Relaxed structures from a DFT study of Si on Hf's site near the interface of amorphous HfO2 on amorphous In3GaZn2O8

They can include metastable forms and reference structures, such as a clean host or a free molecule. Learned potentials proposed many of the starting structures, and made any amorphous part.

A periodic cell (Ga10Hf39In30O160SiZn20, charge +4), relaxed in r2SCAN:
260
Lattice="11 0 0 0 11 0 0 0 26.6804" pbc="T T T"
O 4.399 5.729 0.315
In 1.744 9.223 0.272
O 5.082 0.015 0.526
Ga 0.845 4.073 0.745
O 3.508 8.249 0.706
In 9.649 1.818 0.949
O 10.5 5.373 0.907
Zn 4.997 1.883 1.078
O 0.403 7.763 1.128
O 7.032 5.317 1.398
Zn 6.924 7.404 1.45
O 7.437 9.606 1.468
O 8.855 7.327 1.565
In 9.655 9.369 1.784
O 0.576 2.601 1.92
O 0.716 10.194 1.914
In 1.878 0.944 1.983
O 1.945 5.053 1.979
In 4.83 9.502 1.954
Zn 7.184 0.44 2.07
In 3.665 6.499 2.081
O 3.554 2.156 2.434
Zn 5.913 4.126 2.376
In 8.891 5.245 2.356
Ga 0.742 6.449 2.428
O 9.192 0.378 2.465
O 6.428 2.271 2.474
O 9.129 3.181 2.794
O 5.398 7.609 2.751
O 3.127 10.408 2.956
Zn 3.02 3.806 3.299
O 2.133 7.342 3.292
O 4.614 5.011 3.447
O 5.806 10.734 3.474
O 10.49 5.931 3.671
In 1.535 9.242 3.733
Zn 4.242 0.854 3.836
O 10.25 9.081 3.894
Zn 7.696 2.388 3.955
In 10.983 3.359 3.993
O 0.659 1.264 4.275
O 7.873 5.622 4.262
In 9.914 0.113 4.519
In 5.747 6.567 4.655
In 9.22 7.383 4.69
O 1.84 3.959 4.79
O 7.249 8.076 4.939
O 7.982 0.697 4.97
In 6.61 9.952 5.289
O 3.477 1.364 5.481
O 7.045 3.094 5.703
O 9.796 3.658 5.672
O 3.834 6.923 5.704
Ga 8.113 4.634 5.85
O 1.828 9.313 5.789
In 1.51 1.158 6.237
In 2.593 5.283 6.2
O 4.715 9.742 6.318
O 6.255 5.456 6.381
O 10.623 0.047 6.543
Ga 3.339 8.484 6.549
O 9.889 7.932 6.576
Ga 4.238 0.444 6.896
Zn 5.5 3.608 6.859
In 7.624 1.423 6.985
Zn 0.293 9.186 7.002
O 7.38 10.37 7.21
O 5.535 1.637 7.421
O 3.828 4.241 7.488
O 8.779 5.317 7.459
O 1.026 5.519 7.513
In 10.55 3.982 7.706
O 2.719 0.343 7.913
O 0.821 2.263 7.946
Ga 9.109 7.058 7.95
O 9.052 2.34 8.124
Zn 6.334 6.065 8.189
O 2.803 8.114 8.294
In 10.303 0.591 8.592
O 6.291 4.097 8.82
O 7.493 7.553 8.758
O 0.478 9.77 8.903
Zn 1.416 6.742 9.001
In 6.984 9.671 9.093
O 10.372 7.014 9.302
Zn 5.378 1.358 9.439
Zn 2.1 1.969 9.373
In 2.623 9.851 9.515
In 4.269 4.488 9.572
O 4.956 10.429 9.597
O 7.246 1.235 9.717
O 9.011 10.033 9.74
In 7.974 3.373 9.776
O 10.005 4.255 9.842
O 5.219 6.45 9.826
O 3.941 2.475 9.916
O 2.585 5.648 10.252
Ga 10.461 8.8 10.269
O 10.372 1.191 10.566
O 2.262 0.495 10.772
Ga 9.752 5.912 10.824
O 1.245 7.963 10.755
In 6.94 7.084 11.02
In 3.682 7.226 11.092
O 1.596 2.989 11.228
O 7.943 5.275 11.192
O 6.627 9.137 11.191
In 8.46 0.547 11.263
O 9.12 7.665 11.341
O 3.489 9.197 11.531
In 10.549 3.026 11.616
Ga 5.106 10.161 11.573
O 8.435 2.697 11.827
Zn 0.712 0.381 11.877
In 3.505 1.963 11.966
O 3.991 4.103 12.14
O 10.761 9.681 12.137
O 5.403 0.945 12.246
In 1.959 4.812 12.153
O 10.766 5.224 12.283
O 5.306 6.815 12.538
In 1.232 8.291 12.835
Zn 7.901 4.223 12.881
In 9.059 8.753 13.125
O 8.105 10.722 13.122
O 10.786 1.534 13.202
O 2.547 6.617 13.197
Ga 4.886 5.176 13.291
O 2.552 1.079 13.634
O 5.141 9.903 13.629
O 6.339 4.26 13.898
O 1.145 3.953 14.047
O 10.595 7.437 13.964
O 7.631 7.641 14.044
Zn 5.795 8.106 13.971
Hf 6.302 0.489 14.226
Zn 3.318 10.397 14.321
Zn 9.663 0.646 14.545
Hf 10.9 5.539 14.477
O 9.023 4.617 14.591
O 2.146 8.825 14.675
Hf 1.117 2.021 14.78
O 4.197 5.325 15.039
O 5.217 2.015 15.163
O 8.009 0.582 15.438
Hf 3.085 7.078 15.364
O 0.389 0.087 15.454
Zn 8.031 6.703 15.617
O 10.199 2.595 15.675
O 4.859 8.02 15.684
Hf 5.671 4.01 15.838
O 1.356 6.09 15.821
Si 9 3.62 15.932
O 5.742 10.748 16.076
O 2.453 2.365 16.259
O 7.557 2.99 16.313
O 3.063 10.715 16.277
O 6.689 5.592 16.531
O 9.83 5.969 16.593
Hf 1.29 9.794 16.694
Hf 4.287 1.187 16.847
O 7.585 8.06 17.033
O 9.138 4.788 17.177
Hf 5.765 9.067 17.182
O 2.535 7.883 17.309
Hf 7.866 0.996 17.386
O 4.497 3.539 17.417
O 10.822 8.303 17.352
O 0.49 4.245 17.636
O 9.529 10.724 17.674
Hf 0.826 6.471 17.79
Hf 2.257 3.408 17.953
O 5.978 1.377 18.189
O 9.235 2.129 18.338
Hf 9.076 8.829 18.302
Hf 6.83 6.253 18.414
O 5.274 7.476 18.476
O 4.495 9.995 18.532
O 7.239 10.13 18.494
O 1.304 10.674 18.501
O 3.43 1.821 18.687
O 2.391 5.325 18.806
O 0.961 2.165 19.102
Hf 10.512 0.589 19.278
Hf 10.312 3.679 19.303
O 6.126 4.743 19.315
O 8.38 7.15 19.397
Hf 3.561 8.233 19.411
Hf 5.275 2.965 19.467
O 10.727 5.864 19.466
O 1.487 7.729 19.717
O 10.019 9.48 19.994
Hf 2.535 0.677 20.114
Hf 5.978 10.76 20.081
O 8.718 4.468 20.378
O 6.868 2.314 20.464
O 4.56 1.066 20.74
O 9.893 2.007 20.727
Hf 1.601 5.8 20.699
O 2.735 9.711 20.748
O 3.672 6.718 20.756
O 5.141 9.113 20.913
O 0.656 0.186 21.026
O 0.555 4.013 20.998
O 4.304 3.714 21.108
Hf 9.342 6.262 21.055
Hf 0.707 9.076 21.217
O 7.423 10.65 21.4
O 2.341 1.931 21.728
Hf 7.672 3.42 21.869
O 0.136 6.95 21.858
O 8.111 7.553 22.035
Hf 0.361 2.144 22.118
Hf 4.475 5.482 22.223
O 6.495 5.127 22.301
O 2.326 5.602 22.563
Hf 3.958 9.107 22.598
Hf 8.273 9.463 22.644
Hf 4.206 2.149 22.658
O 2.006 8.535 22.812
O 10.281 9.376 22.806
O 8.931 5.213 22.907
O 4.206 0.024 23.11
O 6.286 2.344 23.171
O 8.977 2.551 23.261
O 4.909 7.344 23.268
O 4.122 4.04 23.624
O 0.635 0.665 23.736
Hf 7.315 6.51 23.722
O 0.494 3.258 23.825
Hf 1.405 6.847 23.835
O 7.338 8.571 24.235
O 8.642 10.86 24.267
Hf 9.752 4.195 24.54
Hf 7.558 1.677 24.619
O 3.269 1.843 24.576
Hf 10.551 10.23 24.704
O 3.815 9.166 24.833
O 6.164 0.161 24.907
O 10.998 5.872 24.902
O 5.834 5.766 24.971
O 2.869 6.285 25.049
O 0.622 8.471 25.244
Hf 4.154 0.097 25.254
Hf 1.21 1.885 25.278
O 8.513 6.139 25.362
O 8.074 3.447 25.476
Hf 3.877 4.294 25.593
Hf 4.563 7.352 25.563
Hf 7.334 9.842 26.008
O 10.868 0.55 26.216
O 10.622 3.106 26.192
O 9.325 9.106 26.213
O 2.196 3.491 26.306
Zn 6.802 4.648 26.28
Hf 10.071 7.073 26.331
O 5.319 3.16 26.384
O 2.408 0.278 26.503
O 6.103 8.271 26.547
O 7.935 0.903 26.675

A periodic cell (Ga10Hf39In30O160SiZn20, charge +4), relaxed in r2SCAN:
260
Lattice="11 0 0 0 11 0 0 0 26.6804" pbc="T T T"
O 4.367 5.698 0.32
In 1.742 9.249 0.319
O 5.103 10.961 0.495
Ga 0.834 4.076 0.742
O 3.497 8.236 0.715
O 10.487 5.364 0.877
In 9.617 1.822 0.959
Zn 5.068 1.841 1.069
O 0.416 7.751 1.114
O 6.996 5.266 1.414
Zn 6.9 7.359 1.448
O 8.851 7.317 1.536
O 7.445 9.654 1.484
In 9.627 9.369 1.809
O 0.557 2.608 1.896
O 0.712 10.178 1.941
O 1.93 5.027 1.999
In 4.857 9.486 1.98
In 1.834 0.946 2.099
In 3.665 6.464 2.102
Zn 7.234 0.376 2.35
In 8.877 5.25 2.322
O 3.556 2.141 2.397
Ga 0.745 6.448 2.42
O 9.249 0.39 2.486
O 6.397 2.228 2.516
Zn 5.926 4.089 2.474
O 9.122 3.185 2.749
O 5.384 7.582 2.765
O 3.132 10.387 2.961
Zn 3.019 3.767 3.315
O 2.138 7.314 3.302
O 4.586 4.993 3.476
O 5.79 10.662 3.57
O 10.51 5.883 3.658
Zn 4.289 0.87 3.795
In 1.574 9.211 3.78
Zn 7.752 2.406 3.95
O 10.282 9.056 3.904
In 10.959 3.412 3.961
O 0.699 1.277 4.221
O 7.887 5.621 4.215
In 9.967 0.106 4.521
In 5.753 6.565 4.663
In 9.238 7.354 4.689
O 1.838 3.843 4.837
O 8.019 0.658 4.937
O 7.273 8.062 4.929
O 3.513 1.368 5.437
In 6.643 9.916 5.362
O 7.031 3.072 5.638
O 9.762 3.635 5.639
Ga 8.059 4.635 5.82
O 3.85 6.876 5.766
O 1.876 9.176 5.845
In 1.548 1.368 6.188
In 2.582 5.24 6.208
O 6.284 5.45 6.333
O 4.747 9.701 6.405
O 10.727 0.095 6.516
O 9.88 7.987 6.559
Ga 3.396 8.425 6.625
Ga 4.244 0.434 6.847
Zn 5.459 3.565 6.805
In 7.629 1.443 6.923
Zn 0.305 9.213 6.976
O 7.481 10.375 7.232
O 5.565 1.564 7.409
O 8.777 5.355 7.409
O 0.972 5.55 7.442
O 3.769 4.145 7.47
In 10.508 4.01 7.658
O 2.716 0.425 7.857
O 0.816 2.33 7.937
Ga 9.103 7.096 7.918
O 9.041 2.323 8.113
Zn 6.435 6.031 8.12
In 10.319 0.602 8.548
O 2.941 8.104 8.451
O 6.334 4.064 8.78
O 7.506 7.576 8.756
O 0.509 9.763 8.895
Zn 1.344 6.678 8.967
In 7.013 9.691 9.1
Zn 2.118 2.065 9.345
O 10.347 7.023 9.281
Zn 5.387 1.329 9.39
In 2.629 9.991 9.435
In 4.325 4.461 9.481
O 4.923 10.401 9.623
O 5.288 6.414 9.728
O 9.049 10.03 9.747
O 7.241 1.207 9.79
In 7.967 3.322 9.784
O 9.971 4.263 9.814
O 3.981 2.474 9.919
O 2.651 5.627 10.172
Ga 10.485 8.783 10.26
O 10.395 1.214 10.525
In 3.679 7.398 10.58
O 2.276 0.541 10.748
Ga 9.733 5.916 10.789
O 1.231 7.859 10.764
In 6.92 7.069 11.001
O 1.612 3.019 11.183
O 7.933 5.271 11.214
O 6.614 9.12 11.186
In 8.521 0.532 11.261
O 9.109 7.654 11.328
In 10.574 3.053 11.559
O 3.447 9.168 11.578
Ga 5.087 10.136 11.571
Zn 0.716 0.37 11.813
In 3.528 1.961 11.94
O 8.474 2.701 11.867
In 2.029 4.849 12.043
O 10.771 9.681 12.109
O 4.007 4.066 12.192
O 10.796 5.232 12.223
O 5.415 0.925 12.275
O 5.172 6.826 12.464
In 1.301 8.329 12.78
Zn 7.98 4.249 12.909
In 9.06 8.702 13.11
O 8.146 10.688 13.123
O 10.774 1.526 13.162
Ga 4.917 5.191 13.261
O 2.142 6.448 13.472
O 2.574 1.027 13.58
O 5.18 9.871 13.621
O 6.409 4.349 13.925
Zn 5.757 8.04 13.914
O 1.218 3.909 13.978
O 10.592 7.513 13.988
O 7.606 7.61 14.052
Hf 6.353 0.463 14.16
Zn 3.352 10.358 14.249
Hf 0.111 5.628 14.334
Zn 9.679 0.542 14.457
Hf 1.118 2.018 14.651
O 9.182 4.747 14.684
O 2.173 8.807 14.665
O 4.233 5.316 15.043
O 5.315 2.012 15.176
O 0.384 0.078 15.4
O 8.054 0.66 15.396
Hf 3.025 7.016 15.372
Zn 8.099 6.654 15.597
O 4.808 7.982 15.65
O 10.389 2.686 15.757
Hf 5.738 4.013 15.822
Si 9.16 3.681 15.967
O 1.304 6.082 15.964
O 5.823 10.711 16.04
O 2.491 2.244 16.169
O 3.133 10.67 16.223
O 7.692 3.049 16.269
O 6.799 5.533 16.587
Hf 1.328 9.846 16.624
Hf 4.406 1.085 16.797
O 9.764 6.065 16.88
O 7.548 8.039 17.016
Hf 5.737 9.008 17.109
Hf 7.909 1.075 17.333
O 9.423 4.694 17.336
O 2.477 7.927 17.335
O 10.724 8.45 17.272
O 4.476 3.538 17.41
O 9.486 10.785 17.674
Hf 2.413 3.172 17.829
Hf 0.664 6.775 17.823
O 0.831 4.54 17.962
O 6.037 1.4 18.15
O 9.284 2.194 18.322
Hf 8.952 8.908 18.321
Hf 6.809 6.274 18.435
O 5.221 7.455 18.438
O 4.492 9.981 18.473
O 7.209 10.111 18.489
O 1.308 10.695 18.452
O 3.494 1.696 18.63
O 2.034 5.139 18.664
O 1.002 2.175 19.018
Hf 10.54 0.621 19.231
O 6.09 4.756 19.313
Hf 10.245 3.712 19.418
O 8.302 7.221 19.442
Hf 3.527 8.245 19.397
Hf 5.336 2.941 19.491
O 10.661 5.938 19.529
O 1.429 7.754 19.695
O 10.013 9.51 19.954
Hf 2.532 0.669 20.121
Hf 5.922 10.663 20.061
O 8.678 4.501 20.411
O 6.918 2.372 20.478
O 3.531 6.498 20.506
O 4.574 1.035 20.719
O 9.938 2.038 20.699
O 2.695 9.716 20.729
Hf 1.473 5.85 20.781
O 5.044 9.017 20.861
O 0.639 0.201 21.003
O 0.549 4.027 21.02
O 4.293 3.67 21.077
Hf 9.264 6.319 21.102
Hf 0.64 9.121 21.242
O 7.326 10.598 21.407
O 2.328 1.927 21.713
O 0.076 6.99 21.885
Hf 7.617 3.476 21.956
O 8.059 7.594 22.082
Hf 0.354 2.132 22.166
Hf 4.412 5.48 22.171
O 6.435 5.171 22.308
O 2.286 5.682 22.578
Hf 3.91 9.123 22.633
Hf 4.201 2.151 22.668
Hf 8.204 9.5 22.715
O 1.97 8.563 22.797
O 10.235 9.404 22.799
O 8.877 5.228 22.91
O 4.186 0.038 23.1
O 6.257 2.377 23.166
O 4.803 7.322 23.176
O 8.978 2.57 23.251
O 4.077 4.067 23.582
O 0.616 0.675 23.739
O 0.5 3.273 23.825
Hf 7.265 6.54 23.768
Hf 1.387 6.904 23.919
O 7.238 8.599 24.262
O 8.629 10.892 24.257
O 3.261 1.862 24.563
Hf 9.747 4.211 24.553
Hf 7.549 1.689 24.654
Hf 10.517 10.242 24.738
O 3.814 9.167 24.819
O 6.143 0.196 24.894
O 10.962 5.899 24.894
O 5.783 5.789 24.981
O 2.833 6.3 25.081
Hf 4.138 0.109 25.265
Hf 1.203 1.876 25.311
O 0.618 8.507 25.252
O 8.033 3.514 25.42
O 8.483 6.183 25.359
Hf 3.868 4.281 25.58
Hf 4.532 7.361 25.624
Hf 7.274 9.901 26.104
O 10.863 0.54 26.227
O 10.593 3.092 26.17
O 9.285 9.124 26.199
O 5.299 3.11 26.324
O 2.171 3.51 26.282
Zn 6.742 4.63 26.305
Hf 10.029 7.098 26.359
O 2.401 0.287 26.483
O 7.947 0.965 26.608
O 6.07 8.269 26.583

A periodic cell (Ga10Hf39In30O160SiZn20, charge +4), relaxed in r2SCAN:
260
Lattice="11 0 0 0 11 0 0 0 26.6804" pbc="T T T"
O 4.381 5.696 0.33
In 1.744 9.25 0.322
O 5.106 10.96 0.498
Ga 0.837 4.077 0.74
O 3.499 8.234 0.717
O 10.489 5.364 0.879
In 9.62 1.824 0.959
Zn 5.067 1.841 1.071
O 0.422 7.75 1.118
O 6.997 5.268 1.413
Zn 6.904 7.36 1.45
O 8.855 7.321 1.546
O 7.443 9.653 1.486
In 9.626 9.374 1.807
O 0.558 2.612 1.897
O 0.707 10.18 1.937
O 1.933 5.028 1.996
In 4.854 9.484 1.979
In 1.829 0.946 2.099
In 3.661 6.465 2.102
Zn 7.232 0.377 2.35
In 8.876 5.247 2.317
O 3.552 2.139 2.391
Ga 0.744 6.445 2.421
O 9.248 0.392 2.481
O 6.393 2.23 2.513
Zn 5.924 4.091 2.469
O 9.118 3.182 2.739
O 5.382 7.581 2.76
O 3.126 10.384 2.955
Zn 3.015 3.763 3.309
O 2.135 7.309 3.308
O 4.581 4.989 3.474
O 5.781 10.662 3.561
O 10.509 5.878 3.657
Zn 4.282 0.868 3.787
In 1.566 9.21 3.773
Zn 7.75 2.407 3.942
O 10.279 9.057 3.897
In 10.952 3.412 3.951
O 0.69 1.277 4.212
O 7.88 5.618 4.204
In 9.959 0.106 4.517
In 5.746 6.564 4.653
In 9.232 7.352 4.671
O 1.83 3.837 4.828
O 8.007 0.652 4.918
O 7.267 8.057 4.912
In 6.629 9.907 5.347
O 3.497 1.368 5.423
O 7.024 3.069 5.628
O 9.753 3.643 5.626
Ga 8.046 4.637 5.81
O 3.845 6.88 5.756
O 1.864 9.178 5.836
In 1.535 1.384 6.178
In 2.572 5.249 6.182
O 6.27 5.449 6.318
O 4.732 9.701 6.392
O 10.716 0.105 6.507
O 9.864 7.998 6.537
Ga 3.383 8.427 6.612
Ga 4.221 0.43 6.833
Zn 5.442 3.558 6.771
In 7.607 1.424 6.904
Zn 0.288 9.222 6.957
O 7.469 10.359 7.209
O 5.544 1.558 7.388
O 3.748 4.131 7.434
O 8.76 5.37 7.394
O 0.962 5.568 7.413
In 10.505 4.027 7.63
O 2.695 0.434 7.847
O 0.802 2.341 7.926
Ga 9.074 7.12 7.895
O 9.03 2.311 8.075
Zn 6.428 6.041 8.101
O 2.925 8.112 8.437
In 10.317 0.614 8.543
O 6.308 4.05 8.727
O 7.482 7.601 8.736
Zn 1.327 6.702 8.936
O 0.49 9.774 8.873
In 6.987 9.722 9.091
O 10.332 7.04 9.246
Zn 2.098 2.071 9.343
Zn 5.35 1.34 9.371
In 4.313 4.465 9.434
In 2.595 9.998 9.425
O 4.872 10.41 9.612
O 7.21 1.137 9.718
In 7.954 3.312 9.692
O 5.281 6.413 9.705
O 9.037 10.028 9.737
O 9.946 4.26 9.763
O 3.962 2.489 9.921
O 2.648 5.641 10.117
Ga 10.474 8.795 10.244
O 10.384 1.219 10.528
In 3.674 7.407 10.546
Ga 9.713 5.925 10.73
O 1.214 7.885 10.738
O 2.261 0.538 10.753
In 6.899 7.092 10.992
O 7.894 5.28 11.1
In 8.494 0.531 11.226
O 1.581 3.01 11.152
O 6.56 9.136 11.178
O 9.088 7.659 11.297
In 10.536 3.084 11.527
Ga 5.033 10.165 11.55
O 3.417 9.158 11.579
O 8.411 2.684 11.746
Zn 0.705 0.421 11.851
In 3.479 1.969 11.947
In 2.03 4.859 11.97
O 10.886 5.277 12.072
O 10.762 9.715 12.104
O 3.982 4.058 12.195
O 5.388 0.944 12.274
O 5.083 6.802 12.435
Zn 7.744 4.182 12.725
In 1.299 8.352 12.759
In 9.046 8.707 13.076
O 8.12 10.7 13.107
O 10.704 1.608 13.186
Ga 4.821 5.199 13.302
O 2.121 6.46 13.471
O 2.458 1.057 13.576
O 5.069 9.914 13.626
Zn 5.598 8.083 13.823
O 1.256 3.936 13.917
O 6.347 4.375 13.941
O 9.273 4.749 13.933
O 10.58 7.546 13.928
O 7.469 7.677 13.895
Hf 6.315 0.446 14.158
Hf 0.119 5.645 14.224
Zn 3.248 10.411 14.257
Zn 9.62 0.546 14.394
Hf 1.028 2.118 14.69
O 2.116 8.811 14.702
O 4.146 5.278 15.081
O 5.293 1.961 15.194
O 9.139 5.167 15.345
O 0.308 0.137 15.426
O 8.027 0.695 15.386
Zn 7.72 6.685 15.436
Hf 2.968 6.999 15.401
O 4.788 7.939 15.639
Hf 5.696 3.96 15.84
O 10.417 2.966 15.86
O 1.162 6.138 15.979
O 5.824 10.655 16.05
O 2.462 2.24 16.162
O 3.067 10.661 16.242
O 7.66 3.067 16.384
Si 9.147 3.761 16.455
O 6.65 5.543 16.577
Hf 1.245 9.87 16.6
Hf 4.399 1.009 16.83
O 7.62 7.96 16.98
Hf 5.774 8.92 17.105
Hf 7.894 1.01 17.331
O 10.709 8.336 17.294
O 4.477 3.464 17.435
O 2.531 7.845 17.38
O 9.294 4.724 17.741
O 9.501 10.732 17.66
Hf 2.393 3.13 17.841
Hf 0.778 6.782 17.907
O 0.862 4.561 18.004
O 6.03 1.312 18.206
O 9.289 2.128 18.294
Hf 8.969 8.867 18.345
Hf 6.92 6.169 18.447
O 4.523 9.925 18.439
O 1.284 10.668 18.446
O 5.335 7.413 18.486
O 7.222 10.045 18.463
O 3.473 1.634 18.628
O 2.094 5.094 18.726
O 0.989 2.156 19.024
Hf 10.534 0.598 19.235
O 6.11 4.705 19.321
Hf 10.207 3.72 19.415
Hf 3.615 8.209 19.435
Hf 5.335 2.905 19.511
O 8.346 7.21 19.465
O 10.714 5.991 19.581
O 1.507 7.742 19.733
O 10.043 9.483 19.96
Hf 5.938 10.659 20.032
Hf 2.527 0.654 20.146
O 6.931 2.359 20.491
O 8.694 4.516 20.479
O 3.581 6.464 20.537
O 4.58 1.017 20.722
O 9.922 2.021 20.692
O 2.721 9.71 20.737
Hf 1.506 5.821 20.821
O 5.065 9.014 20.865
O 0.642 0.191 21.012
O 0.543 4.027 21.037
O 4.312 3.655 21.097
Hf 9.306 6.327 21.143
Hf 0.669 9.112 21.259
O 7.358 10.582 21.358
O 2.328 1.924 21.722
O 0.12 6.988 21.935
Hf 7.619 3.472 21.968
O 8.076 7.597 22.092
Hf 0.343 2.137 22.16
Hf 4.439 5.472 22.203
O 6.454 5.17 22.326
O 2.314 5.678 22.614
Hf 3.929 9.124 22.648
Hf 4.205 2.143 22.679
Hf 8.216 9.508 22.707
O 1.992 8.574 22.818
O 10.244 9.402 22.8
O 8.891 5.251 22.951
O 4.202 0.036 23.108
O 6.261 2.368 23.177
O 4.823 7.327 23.192
O 8.988 2.575 23.254
O 4.089 4.051 23.601
O 0.616 0.677 23.738
O 0.504 3.272 23.827
Hf 7.277 6.55 23.783
Hf 1.391 6.911 23.935
O 8.636 10.901 24.247
O 7.249 8.613 24.259
O 3.26 1.851 24.568
Hf 9.76 4.21 24.561
Hf 7.555 1.688 24.662
Hf 10.52 10.246 24.739
O 3.824 9.167 24.827
O 6.149 0.196 24.9
O 10.966 5.902 24.908
O 5.786 5.785 24.982
O 2.838 6.301 25.1
Hf 4.143 0.108 25.276
Hf 1.208 1.874 25.309
O 0.622 8.511 25.257
O 8.043 3.513 25.427
O 8.476 6.198 25.388
Hf 3.874 4.282 25.594
Hf 4.537 7.358 25.629
Hf 7.278 9.899 26.106
O 10.867 0.542 26.227
O 10.602 3.091 26.174
O 9.288 9.13 26.202
O 5.306 3.107 26.327
O 2.177 3.506 26.286
Zn 6.751 4.631 26.305
Hf 10.031 7.102 26.368
O 2.404 0.284 26.488
O 7.952 0.961 26.61
O 6.078 8.266 26.58
